Calculated properties

DFT-LDA run on Sr2NiCu, (10-10)-cut slab, approximately 7 Å thick, indexed in the unit cell of the ordered structure finished: work function = 3.1 eV
HSE run on Y3Ge2(100) surface (P4/mbm), d_slab = 11.3 Å finished: work function = 3.0 eV
r²SCAN+rVV10 run on Ru2PtNiAl4 (R-3m), (11-20) surface, 10.5 Å film finished: work function = 5.0 eV
r²SCAN run on Pd8AuSn6(11-20) surface (R-3), d_slab = 7.8 Å finished: work function = 4.5 eV
TASK run on LaCoBN (P4/nmm), (100) surface, 16.6 Å film finished: work function = 2.3 eV
GGA-PBEsol run on Ni3Al2(100) surface (Fdd2), d_slab = 6.3 Å (remark: doubtful: the cells may differ in a second way, such as a distortion that only some of them made, so their differences needn't come from the stated change) finished: work function = 4.8 eV
r²SCAN run on La5AgIn4(110) surface (P4/mmm), d_slab = 7.8 Å finished: work function = 3.1 eV
GGA-PBEsol run on UPtIn(10-10) surface (P-62m), d_slab = 18.9 Å finished: work function = 3.4 eV
r²SCAN+SOC run on SrAg2Zn(11-20) surface (R-3m), d_slab = 9.1 Å finished: work function = 3.5 eV
GGA-PBEsol run on PbSe(11-20) surface (P6_3/mmc), d_slab = 6.3 Å finished: work function = 4.4 eV
HSE run on Zr6CuAs2, (10-10)-cut slab, slab thickness of about 13 Å, indexed in the ordered cell, Zr atoms nearest the surface replaced with Nb (remark: doubtful) finished: work function = 3.7 eV
HISS+SOC run on Zr4NiCu(101) surface (P4/mcc), d_slab = 6.0 Å finished: work function = 3.5 eV
MVS run on VFePt2(100) surface (Pmmn), d_slab = 4.3 Å (remark: doubtful) finished: work function = 4.8 eV
HSE run on MgZnIn(11-20) surface (P-6m2), d_slab = 6.9 Å finished: work function = 4.1 eV
r²SCAN+SOC run on HfTiV2N4(11-20) surface (R3m), d_slab = 4.5 Å finished: work function = 3.4 eV
GGA-PBEsol run on BaPd2InGe (P4/nmm), (100) surface, 6.7 Å film finished: work function = 3.5 eV
SCAN+rVV10 run on Al(10-11) surface (R-3m), d_slab = 12.2 Å finished: work function = 4.1 eV [experimental value: Al (Fm-3m): work function 4.1 eV (gate electrode metal)]
GGA-PBEsol run on Ca2LaAg2Ge2(11-20) surface (R-3m), d_slab = 9.1 Å finished: work function = 3.2 eV
HSE run on VCr(111) surface (Fd-3m), d_slab = 13.3 Å finished: work function = 4.0 eV
r²SCAN+SOC run on Ag3Te(0001) surface (P6_3/mmc), d_slab = 9.5 Å finished: work function = 4.2 eV
HSE12s run on FeNiZn2 (P4/mmm), (110) surface, 5.5 Å film (remark: doubtful) finished: work function = 4.2 eV
r²SCAN run on Pt3Au2, (0001) film, about 12 Å thick ({111} on the underlying cubic axes), with Pd for the outermost Pt (remark: doubtful) finished: work function = 5.3 eV
GGA-PBEsol run on YZn2Ga, (10-10) film, about 7 Å thick (on the ordered crystal's own axes), with Dy for the outermost Y (remark: doubtful: the run may have ended in a false, metastable or unconverged electronic or spin state) finished: work function = 3.1 eV
vdW-DF run on NbW3Mo8(010) surface (Cmmm), d_slab = 9.4 Å finished: work function = 3.7 eV
r²SCAN+SOC run on Ti6Ta2Mo(11-20) surface (P-3), d_slab = 7.8 Å finished: work function = 3.6 eV
PBEsol+D3 run on BaB6(110) surface (Pm-3m), d_slab = 9.0 Å finished: work function = 4.6 eV [experimental value: BaB6 (Pm-3m): work function 3.45 eV (Richardson constant 16 A/cm2K2)]
GGA-PBEsol run on Ca4Mg (P-421c), (001) surface, 11.5 Å film (remark: doubtful: the k-mesh, or the interpolation on it, may be too coarse) finished: work function = 2.8 eV
r²SCAN+rVV10 run on YTi2Co3(110) surface (P4/mmm), d_slab = 4.2 Å finished: work function = 3.6 eV
r²SCAN+SOC run on LaPt2Ge (Pnma), (001) surface, 8.8 Å film finished: work function = 3.3 eV
r²SCAN+SOC run on Sc5Pd4Au(110) surface (P4/mmm), d_slab = 9.2 Å finished: work function = 3.6 eV
HSE run on HgSn3SbP(010) surface (P2_1/m), d_slab = 6.0 Å (remark: doubtful: this k-mesh is coarse for a metal) finished: work function = 4.4 eV
HSE run on Zr4TiC5 (I4/mmm), (001) surface, 11.5 Å film finished: work function = 4.2 eV